Computed values

sodium phosphide in P2₁3, temperature: 600, bands: hse06, doping: 21 by Boltzmann transport at a constant relaxation time (r2SCAN's bands fitted to HSE06's, with spin-orbit coupling) -> n-type PF_max (600 K, τ = 10 fs) 3.8 μW/(cm K²), maximum n-type power factor along the best axis at 600 K (τ = 10 fs) 3.8 μW/(cm K²), n-type PF_best/PF_worst at 600 K and the optimal doping for the best axis 1.0, Seebeck coefficient at 600 K and a hole concentration of 10²¹ cm⁻³ in the constant relaxation time approximation 189 μV/K, hole transport effective mass at 600 K and a carrier density of 10²¹ cm⁻³ 1.37 m0, Fermi surface complexity factor at a hole concentration of 10²¹ cm⁻³ and 600 K 5.7
Co₃Ge₅Li₃Ni₂Ti₅ in C2 by Boltzmann transport at a constant relaxation time (r2SCAN's bands fitted to HSE06's, with spin-orbit coupling) -> n-type PF_max (600 K, τ = 10 fs) 21.1 μW/(cm K²), maximum n-type power factor along the best axis at 600 K (τ = 10 fs) 38.4 μW/(cm K²), p-type PF_max (600 K, τ = 10 fs) 62.7 μW/(cm K²), maximum p-type power factor along the best axis at 600 K (τ = 10 fs) 73.6 μW/(cm K²), electron transport effective mass at 600 K and a carrier density of 10²¹ cm⁻³ 2.21 m0, CRTA Seebeck coefficient α at an n-type doping level of 10²¹ cm⁻³ and 600 K -127 μV/K
cuprite (cuprous oxide) by Boltzmann transport at a constant relaxation time (r2SCAN's bands fitted to HSE06's, with spin-orbit coupling) -> n-type PF_max (600 K, τ = 10 fs) 11.0 μW/(cm K²), maximum n-type power factor along the best axis at 600 K (τ = 10 fs) 11.0 μW/(cm K²), p-type PF_max (600 K, τ = 10 fs) 36.9 μW/(cm K²), maximum p-type power factor along the best axis at 600 K (τ = 10 fs) 36.9 μW/(cm K²), electron transport effective mass at 600 K and a carrier density of 10²¹ cm⁻³ 0.94 m0, CRTA Seebeck coefficient α at an n-type doping level of 10²¹ cm⁻³ and 600 K -62 μV/K
Cs₃GeTe₃ in C2/c by Boltzmann transport at a constant relaxation time (r2SCAN's bands fitted to HSE06's, with spin-orbit coupling) -> n-type PF_max (600 K, τ = 10 fs) 11.1 μW/(cm K²), maximum n-type power factor along the best axis at 600 K (τ = 10 fs) 15.9 μW/(cm K²), p-type PF_max (600 K, τ = 10 fs) 5.5 μW/(cm K²), maximum p-type power factor along the best axis at 600 K (τ = 10 fs) 9.4 μW/(cm K²), electron transport effective mass at 600 K and a carrier density of 10²¹ cm⁻³ 2.06 m0, CRTA Seebeck coefficient α at an n-type doping level of 10²¹ cm⁻³ and 600 K -29 μV/K
strontium cadmium oxide (SrCdO₂) in Pmmn by Boltzmann transport at a constant relaxation time (r2SCAN's bands fitted to HSE06's, with spin-orbit coupling) -> n-type PF_max (600 K, τ = 10 fs) 6.3 μW/(cm K²), maximum n-type power factor along the best axis at 600 K (τ = 10 fs) 7.1 μW/(cm K²), p-type PF_max (600 K, τ = 10 fs) 145.5 μW/(cm K²), maximum p-type power factor along the best axis at 600 K (τ = 10 fs) 182.6 μW/(cm K²), hole transport effective mass at 600 K and a carrier density of 10²¹ cm⁻³ 1.42 m0, Seebeck coefficient at 600 K and a hole concentration of 10²¹ cm⁻³ in the constant relaxation time approximation 271 μV/K
Ge₂Te₃ in P3̄1m by Boltzmann transport at a constant relaxation time (r2SCAN's bands fitted to HSE06's, with spin-orbit coupling) -> n-type PF_max (600 K, τ = 10 fs) 28.3 μW/(cm K²), maximum n-type power factor along the best axis at 600 K (τ = 10 fs) 30.3 μW/(cm K²), p-type PF_max (600 K, τ = 10 fs) 28.6 μW/(cm K²), maximum p-type power factor along the best axis at 600 K (τ = 10 fs) 38.9 μW/(cm K²), electron transport effective mass at 600 K and a carrier density of 10²¹ cm⁻³ 0.43 m0, CRTA Seebeck coefficient α at an n-type doping level of 10²¹ cm⁻³ and 600 K -50 μV/K
TiSe3 in P21/m by Boltzmann transport at a constant relaxation time (r2SCAN's bands fitted to HSE06's, with spin-orbit coupling) -> n-type PF_max (600 K, τ = 10 fs) 80.2 μW/(cm K²), maximum n-type power factor along the best axis at 600 K (τ = 10 fs) 213.0 μW/(cm K²), p-type PF_max (600 K, τ = 10 fs) 15.9 μW/(cm K²), maximum p-type power factor along the best axis at 600 K (τ = 10 fs) 43.4 μW/(cm K²), Seebeck coefficient S at 600 K and zero doping -192 μV/K, electron transport effective mass at 600 K and a carrier density of 10²¹ cm⁻³ 0.44 m0
Co₅Ge₅Li₃Ta₂Ti₃ in C2 by Boltzmann transport at a constant relaxation time (r2SCAN's bands fitted to HSE06's, with spin-orbit coupling) -> n-type PF_max (600 K, τ = 10 fs) 21.5 μW/(cm K²), maximum n-type power factor along the best axis at 600 K (τ = 10 fs) 39.3 μW/(cm K²), p-type PF_max (600 K, τ = 10 fs) 42.2 μW/(cm K²), maximum p-type power factor along the best axis at 600 K (τ = 10 fs) 63.3 μW/(cm K²), electron transport effective mass at 600 K and a carrier density of 10²¹ cm⁻³ 2.92 m0, CRTA Seebeck coefficient α at an n-type doping level of 10²¹ cm⁻³ and 600 K -148 μV/K
RuTe2 in Pa-3, temperature: 600, bands: hse06, doping: 21 by Boltzmann transport at a constant relaxation time (r2SCAN's bands fitted to HSE06's, with spin-orbit coupling) -> n-type PF_max (600 K, τ = 10 fs) 5.9 μW/(cm K²), maximum n-type power factor along the best axis at 600 K (τ = 10 fs) 5.9 μW/(cm K²), n-type PF_best/PF_worst at 600 K and the optimal doping for the best axis 1.0, Seebeck coefficient at 600 K and a hole concentration of 10²¹ cm⁻³ in the constant relaxation time approximation 168 μV/K, hole transport effective mass at 600 K and a carrier density of 10²¹ cm⁻³ 1.33 m0, Fermi surface complexity factor at a hole concentration of 10²¹ cm⁻³ and 600 K 4.4
orthorhombic germanium monosulfide by Boltzmann transport at a constant relaxation time (r2SCAN's bands fitted to HSE06's, with spin-orbit coupling) -> n-type PF_max (600 K, τ = 10 fs) 60.4 μW/(cm K²), maximum n-type power factor along the best axis at 600 K (τ = 10 fs) 89.0 μW/(cm K²), p-type PF_max (600 K, τ = 10 fs) 38.8 μW/(cm K²), maximum p-type power factor along the best axis at 600 K (τ = 10 fs) 54.2 μW/(cm K²), electron transport effective mass at 600 K and a carrier density of 10²¹ cm⁻³ 0.48 m0, CRTA Seebeck coefficient α at an n-type doping level of 10²¹ cm⁻³ and 600 K -93 μV/K
pyrite-type osmium ditelluride, temperature: 600, bands: hse06, doping: 21 by Boltzmann transport at a constant relaxation time (r2SCAN's bands fitted to HSE06's, with spin-orbit coupling) -> n-type PF_max (600 K, τ = 10 fs) 4.8 μW/(cm K²), maximum n-type power factor along the best axis at 600 K (τ = 10 fs) 4.8 μW/(cm K²), n-type PF_best/PF_worst at 600 K and the optimal doping for the best axis 1.0, Seebeck coefficient at 600 K and a hole concentration of 10²¹ cm⁻³ in the constant relaxation time approximation 192 μV/K, hole transport effective mass at 600 K and a carrier density of 10²¹ cm⁻³ 3.23 m0, Fermi surface complexity factor at a hole concentration of 10²¹ cm⁻³ and 600 K 1.6
sodium arsenide in Fm3̄m, temperature: 600, bands: hse06, doping: 21 by Boltzmann transport at a constant relaxation time (r2SCAN's bands fitted to HSE06's, with spin-orbit coupling) -> n-type PF_max (600 K, τ = 10 fs) 3.0 μW/(cm K²), maximum n-type power factor along the best axis at 600 K (τ = 10 fs) 3.0 μW/(cm K²), n-type PF_best/PF_worst at 600 K and the optimal doping for the best axis 1.0, Seebeck coefficient at 600 K and a hole concentration of 10²¹ cm⁻³ in the constant relaxation time approximation 156 μV/K, hole transport effective mass at 600 K and a carrier density of 10²¹ cm⁻³ 1.41 m0, Fermi surface complexity factor at a hole concentration of 10²¹ cm⁻³ and 600 K 3.5